Computed values

| Crystal | Space group | Case | Method | Result |
|---|---|---|---|---|
| rhombohedral Zn$_3$CdSe$_3$Te | R3m, no. 160 | - | r2SCAN | unit-cell edge length a 8.348 Å; c lattice constant 10.18 Å |
| SnCu$_2$Cl$_6$ | - | Au substituting for Cu ($\mathrm{Au_{Cu}}$) in a sheet, 1-in-8 replacement | r2SCAN | unit-cell edge length a 6.441 Å; distance between the outermost atomic planes 2.973 Å; mean dopant-site bond length (CN = 3) 2.444 Å; relative change in area per atom 0.915 % |